Task: estimate the r²SCAN+rVV10 result for the reaction Zn* + Cl* + H2O(g) → Zn(OH)* + HCl(g) at a top Zn atom (originally bonded to 4 Cl) on δ-ZnCl2(100) surface (1.82 nm² cell) (remark: not checked against measurements).
Answer: ligand uptake energy (negative = exothermic) 0.38 eV

Task: estimate the r²SCAN on r²SCAN+rVV10 geometries result for a surface O atom (bonded to H and 2 Hf; accepting an H bond from O; 0.2 Å below the adsorbate-free surface's top heavy atom) beside reacted HCl (split into Cl (on Hf) and H (on O)) on hydroxylated m-HfO2(001) at a bridging OH coverage of 7.6 nm⁻² (coverage 0.95 per nm²) (remark: other products may be lower).
Answer: ground-state Bader charge of O -1.38 e and O Bader charge (core-hole state, incl. hole charge) -0.94 e

Task: estimate the ωB97M-V//ωB97X-D3(BJ) result for the gas-phase insertion TiCpCl3 + SiF2 → Ti(SiClF2)CpCl2.
Answer: transmission coefficient κ (Eckart tunneling, highest TS, 100 °C) 1, transmission coefficient κ (Eckart tunneling, highest TS, 200 °C) 1, transmission coefficient κ (Eckart tunneling, highest TS, 300 °C) 1 and transmission coefficient κ (Eckart tunneling, highest TS, 400 °C) 1

Task: estimate the HSE06 result for a defect pair of substitutional sulfur on the oxygen site and substitutional indium on the gallium site in monoclinic gallium(III) oxide (charge +1, spin 1/2, on the O site with 3 Ga at a mean 1.91 Å and the Ga site with 6 O at a mean 2.00 Å, about C1 symmetry, nucleus: Ga with 3 O at 1.81 to 1.83 Å and 1 S at 2.23 Å, 2.23 Å from the atom with the most spin) (remark: this charge is never the stable one; the isotropic part lacks core polarization).
Answer: ⁶⁹Ga principal hyperfine coupling constant (smallest in magnitude) -36.3 MHz, ⁶⁹Ga principal hyperfine coupling constant (second largest in magnitude) -38.3 MHz and ⁶⁹Ga A-tensor eigenvalue of largest magnitude -41.5 MHz

Task: estimate the HSE06 result for substitutional arsenic on the zinc site in ordered Mg0.125Zn0.875Se (space group F-43m, No. 216) (an ordered alloy, on the 4b site with 4 Se neighbours at a mean 2.47 Å).
Answer: emission bandwidth at 300 K for hole capture by a center of charge 0 0.50 eV

Q: What does LAK on r²SCAN geometries give for an O atom (bonded to 1 In and 2 Ga; 2.96 Å from the defect) at an O vacancy holding one H (charge -1; as H on metal; the missing O was bonded to 1 Ga and 2 Zn; nearest metals Zn at 1.4 Å, Ga at 1.8 Å, Zn at 2.0 Å, Zn at 3.4 Å and In at 3.6 Å) in a-InGaZnO (In:Ga:Zn = 1:1:4) (remark: such values missed their lab check; a learned potential made the glass; it may ionize in a larger cell; metals trap two of the electrons, and in HSE06 such forms are almost never as stable as charge +1)?
A: The oxygen-17 quadrupolar coupling C_Q is 4.80 MHz.

Task: estimate the r2SCAN result for a defect pair of interstitial oxygen and substitutional zirconium on the indium site in bixbyite indium(III) oxide (in its lowest form at each charge) (remark: the pair may not be bound; the supercell may bias an open shell's anisotropy; not checked against measurements).
Answer: lowest principal value of the defect elastic dipole, q = +2, Fermi energy at the valence-band maximum (expansion positive) 7.8 eV, second-largest principal value of the elastic dipole tensor P_ij at q = +2 with the Fermi level at the valence band edge (positive sign for expansion) 9.3 eV and maximum eigenvalue of the elastic dipole tensor P_ij for q = +2 and E_F = E_VBM (positive = expansive) 13.7 eV

Q: What does optB88-vdW//rev-vdW-DF2 give for the conversion of HfF4* and H* to HfF3* and HF* on the Si-terminated (210) facet of HfSi (unit cell with b < c < a) (remark: the same calculation in rev-vdW-DF2 missed its lab check)?
A: The E_a relative to separately adsorbed reactants is 2.23 eV.